Formula  Space group  Theory  Remark  ΔH_mix relative to AlAs (F4̄3m) and AlN (F4̄3m) [meV per atom]
Al₄As₃N  P4̄3m, cubic  LAK  doubtful: it includes the strain energy of another functional's geometry  278.1